First-principles data

We ran PBEsol+SOC on Hf3Cu4Si2 in P-62m and found that its plasma energy ħω_p is 2.3 eV, its RMS Fermi speed is 0.27 ×10⁶ m/s, its logarithmic average phonon frequency ω_log is 17 meV, its coupling-weighted RMS phonon energy is 22 meV, its Eliashberg function moment 2∫ω α²F(ω) dω is 140 meV² and its median phonon energy weighted by α²F(ω)/ω is 17 meV. We ran PBEsol+SOC on LaAuAl3 in I4mm and found that its plasma energy ħω_p is 4.0 eV, its RMS Fermi speed is 0.71 ×10⁶ m/s, its D(E_F) including both spins is 0.24 per eV per atom, its EPC constant λ is 0.20, its transport electron-phonon coupling constant is 0.20 and its median phonon energy weighted by α_tr²F(ω)/ω is 13 meV. We ran r²SCAN on CaNiRuB2 in I-4m2 and found that its plasma energy ħω_p is 2.0 eV, its RMS Fermi speed is 0.39 ×10⁶ m/s, its D(E_F) including both spins is 0.13 per eV per atom, its EPC constant λ is 0.17, its transport electron-phonon coupling constant is 0.18 and its median phonon energy weighted by α_tr²F(ω)/ω is 23 meV. When alpha-tungsten monoboride in I41/amd is calculated with r²SCAN, the plasma energy ħω_p along a is 6.3 eV and the ħω_p,c is 5.0 eV. When Hf3C2N in P-3m1 is calculated with PBEsol+SOC, the plasma energy ħω_p along a is 5.9 eV and the ħω_p,c is 4.4 eV. We ran r²SCAN on Sc3MgZn4 in I4/mmm and found that its plasma energy ħω_p is 3.5 eV, its RMS Fermi speed is 0.46 ×10⁶ m/s, its logarithmic average phonon frequency ω_log is 15 meV, its coupling-weighted RMS phonon energy is 19 meV, its Eliashberg function moment 2∫ω α²F(ω) dω is 100 meV² and its median phonon energy weighted by α²F(ω)/ω is 14 meV. We ran PBEsol+SOC on BaZnSn in P63/mmc and found that its plasma energy ħω_p is 1.8 eV, its RMS Fermi speed is 0.41 ×10⁶ m/s, its logarithmic average phonon frequency ω_log is 8.8 meV, its coupling-weighted RMS phonon energy is 11 meV, its Eliashberg function moment 2∫ω α²F(ω) dω is 20 meV² and its median phonon energy weighted by α²F(ω)/ω is 9.1 meV. When Sc3Ge2S in Immm is calculated with r²SCAN, the plasma energy ħω_p along a is 4.5 eV, the ω_p (E ∥ b) is 3.7 eV and the ħω_p,c is 2.9 eV. We ran PBEsol+SOC on Ca3Ir4Ge4 in I-43m and found that its plasma energy ħω_p is 2.0 eV, its RMS Fermi speed is 0.20 ×10⁶ m/s, its D(E_F) including both spins is 0.73 per eV per atom, its EPC constant λ is 0.68, its transport electron-phonon coupling constant is 0.72 and its median phonon energy weighted by α_tr²F(ω)/ω is 14 meV. When anti-rutile dititanium nitride is calculated with r²SCAN, the plasma energy ħω_p along a is 3.1 eV and the ħω_p,c is 5.2 eV. We ran PBEsol+SOC on Sc4SbS2 in Cmcm and found that its plasma energy ħω_p is 2.1 eV, its RMS Fermi speed is 0.30 ×10⁶ m/s, its logarithmic average phonon frequency ω_log is 15 meV, its coupling-weighted RMS phonon energy is 22 meV, its Eliashberg function moment 2∫ω α²F(ω) dω is 120 meV² and its median phonon energy weighted by α²F(ω)/ω is 17 meV. When TaW7 in P4/mmm is calculated with PBEsol+SOC, the plasma energy ħω_p along a is 6.0 eV and the ħω_p,c is 6.0 eV. When scandium monotelluride in P63/mmc is calculated with PBEsol+SOC, the plasma energy ħω_p along a is 2.5 eV and the ħω_p,c is 1.7 eV. When Nb2Sn in I4/mmm is calculated with PBEsol+SOC, the plasma energy ħω_p along a is 3.8 eV and the ħω_p,c is 4.4 eV. When Ca3Ni4Ga4 in I-43m is calculated with r²SCAN, the plasma energy ħω_p is 2.9 eV, the RMS Fermi speed is 0.38 ×10⁶ m/s, the logarithmic average phonon frequency ω_log is 16 meV, the coupling-weighted RMS phonon energy is 19 meV, the Eliashberg function moment 2∫ω α²F(ω) dω is 95 meV² and the median phonon energy weighted by α²F(ω)/ω is 16 meV. When Zr3PtCu2Al3 in P-62m is calculated with r²SCAN, the plasma energy ħω_p is 2.6 eV, the RMS Fermi speed is 0.32 ×10⁶ m/s, the D(E_F) including both spins is 0.42 per eV per atom, the EPC constant λ is 0.26, the transport electron-phonon coupling constant is 0.27 and the median phonon energy weighted by α_tr²F(ω)/ω is 18 meV. When SrZn2 in Imma is calculated with r²SCAN, the plasma energy ħω_p is 3.7 eV, the RMS Fermi speed is 0.50 ×10⁶ m/s, the D(E_F) including both spins is 0.50 per eV per atom, the EPC constant λ is 0.51, the transport electron-phonon coupling constant is 0.55 and the median phonon energy weighted by α_tr²F(ω)/ω is 10 meV. We ran r²SCAN on Ti2Ir3In2 in R-3m and found that its plasma energy ħω_p is 3.7 eV, its RMS Fermi speed is 0.48 ×10⁶ m/s, its D(E_F) including both spins is 0.38 per eV per atom, its EPC constant λ is 0.25, its transport electron-phonon coupling constant is 0.24 and its median phonon energy weighted by α_tr²F(ω)/ω is 14 meV. When Pt5AgSi in P4/mmm is calculated with PBEsol+SOC, the plasma energy ħω_p is 4.7 eV, the RMS Fermi speed is 0.46 ×10⁶ m/s, the D(E_F) including both spins is 0.60 per eV per atom, the EPC constant λ is 0.28, the transport electron-phonon coupling constant is 0.28 and the median phonon energy weighted by α_tr²F(ω)/ω is 11 meV. When HfAg in P4/nmm is calculated with r²SCAN, the plasma energy ħω_p is 4.4 eV, the RMS Fermi speed is 0.52 ×10⁶ m/s, the logarithmic average phonon frequency ω_log is 11 meV, the coupling-weighted RMS phonon energy is 14 meV, the Eliashberg function moment 2∫ω α²F(ω) dω is 49 meV² and the median phonon energy weighted by α²F(ω)/ω is 12 meV. When BaAuGa in P213 is calculated with PBEsol+SOC, the plasma energy ħω_p is 1.7 eV, the RMS Fermi speed is 0.35 ×10⁶ m/s, the D(E_F) including both spins is 0.24 per eV per atom, the EPC constant λ is 0.20, the transport electron-phonon coupling constant is 0.20 and the median phonon energy weighted by α_tr²F(ω)/ω is 8.5 meV. When TaW in P21/m is calculated with PBEsol+SOC, the plasma energy ħω_p is 7.3 eV, the RMS Fermi speed is 0.66 ×10⁶ m/s, the D(E_F) including both spins is 0.76 per eV per atom, the EPC constant λ is 0.37, the transport electron-phonon coupling constant is 0.36 and the median phonon energy weighted by α_tr²F(ω)/ω is 18 meV. We ran r²SCAN on Zr2N in I41/amd and found that its plasma energy ħω_p is 3.3 eV, its RMS Fermi speed is 0.38 ×10⁶ m/s, its D(E_F) including both spins is 0.45 per eV per atom, its EPC constant λ is 0.48, its transport electron-phonon coupling constant is 0.52 and its median phonon energy weighted by α_tr²F(ω)/ω is 21 meV. When Y2Pd4P3 in I-4m2 is calculated with r²SCAN, the plasma energy ħω_p is 2.9 eV, the RMS Fermi speed is 0.49 ×10⁶ m/s, the D(E_F) including both spins is 0.23 per eV per atom, the EPC constant λ is 0.54, the transport electron-phonon coupling constant is 0.67 and the median phonon energy weighted by α_tr²F(ω)/ω is 5.7 meV. We ran r²SCAN on Ta4NiP in P4/mcc and found that its plasma energy ħω_p is 3.2 eV, its RMS Fermi speed is 0.31 ×10⁶ m/s, its D(E_F) including both spins is 0.63 per eV per atom, its EPC constant λ is 0.49, its transport electron-phonon coupling constant is 0.54 and its median phonon energy weighted by α_tr²F(ω)/ω is 15 meV. We ran r²SCAN on ScNiGe in Pnma and found that its plasma energy ħω_p is 3.6 eV, its RMS Fermi speed is 0.41 ×10⁶ m/s, its D(E_F) including both spins is 0.44 per eV per atom, its EPC constant λ is 0.37, its transport electron-phonon coupling constant is 0.38 and its median phonon energy weighted by α_tr²F(ω)/ω is 18 meV. When V6RhGa in Pm-3 is calculated with r²SCAN, the plasma energy ħω_p is 2.9 eV, the RMS Fermi speed is 0.21 ×10⁶ m/s, the D(E_F) including both spins is 0.93 per eV per atom, the EPC constant λ is 0.72, the transport electron-phonon coupling constant is 0.70 and the median phonon energy weighted by α_tr²F(ω)/ω is 24 meV. We ran r²SCAN on SmCuSb2 in P4/nmm and found that its plasma energy ħω_p is 5.1 eV, its RMS Fermi speed is 0.86 ×10⁶ m/s, its D(E_F) including both spins is 0.31 per eV per atom, its EPC constant λ is 0.40, its transport electron-phonon coupling constant is 0.48 and its median phonon energy weighted by α_tr²F(ω)/ω is 13 meV. When Sc2AsSe in P63/mmc is calculated with r²SCAN, the plasma energy ħω_p is 3.6 eV, the RMS Fermi speed is 0.44 ×10⁶ m/s, the D(E_F) including both spins is 0.54 per eV per atom, the EPC constant λ is 0.28, the transport electron-phonon coupling constant is 0.31 and the median phonon energy weighted by α_tr²F(ω)/ω is 25 meV. We ran r²SCAN on LiCu2P2 in I4/mmm and found that its plasma energy ħω_p is 4.9 eV, its RMS Fermi speed is 0.84 ×10⁶ m/s, its D(E_F) including both spins is 0.18 per eV per atom, its EPC constant λ is 0.22, its transport electron-phonon coupling constant is 0.22 and its median phonon energy weighted by α_tr²F(ω)/ω is 18 meV. We ran r²SCAN on L12 LaTl3 in Pm-3m and found that its plasma energy ħω_p is 5.7 eV, its RMS Fermi speed is 0.80 ×10⁶ m/s, its D(E_F) including both spins is 0.55 per eV per atom, its EPC constant λ is 0.61, its transport electron-phonon coupling constant is 0.61 and its median phonon energy weighted by α_tr²F(ω)/ω is 6.7 meV. We ran PBEsol+SOC on SrPt3P in P4/nmm and found that its plasma energy ħω_p is 3.4 eV, its RMS Fermi speed is 0.42 ×10⁶ m/s, its logarithmic average phonon frequency ω_log is 7.2 meV, its coupling-weighted RMS phonon energy is 11 meV, its Eliashberg function moment 2∫ω α²F(ω) dω is 150 meV² and its median phonon energy weighted by α²F(ω)/ω is 5.8 meV.